Al3CuAs2Te2 in P-4m2, No. 115 by HSE06 with spin-orbit coupling where it matters, over all directions => mean electron mass 0.41 m_e
MoMg3O6 in R-3, No. 148 by DFT (r2SCAN) => mean electron mass 3.33 m_e
HfSn2O4 in P42/mbc by r2SCAN+rVV10, without spin-orbit coupling, over all directions => mean electron mass 0.48 m_e
monoclinic AlGaO3 by DFT (r2SCAN) => mean electron mass 0.36 m_e
SrAu2SiSe4 in C2221, carriers: electrons by HSE06 with spin-orbit coupling where it matters, over all directions => mean electron mass 0.30 m_e
GaZnLuO4 in R3m, No. 160 by HSE06 with spin-orbit coupling where it matters, over all directions => mean electron mass 0.35 m_e
tolovkite (IrSbS) by HSE06 with spin-orbit coupling where it matters, over all directions => mean electron mass 1.41 m_e
SnTb2S5 in Pbam, No. 55 by HSE06 with spin-orbit coupling where it matters, over all directions (remark: without spin-orbit coupling) => mean electron mass 0.26 m_e
BeK2Se2 in Ibam, No. 72 by r2SCAN, without spin-orbit coupling, over all directions => mean electron mass 0.30 m_e
In3VO7 in Cmcm by HSE06 with spin-orbit coupling where it matters, over all directions => mean electron mass 1.37 m_e
Zn3K2S4 in Ibam, No. 72 by HSE06 with spin-orbit coupling where it matters, over all directions => mean electron mass 0.28 m_e
cubic perovskite barium metasilicate by r2SCAN, without spin-orbit coupling, over all directions => mean electron mass 0.26 m_e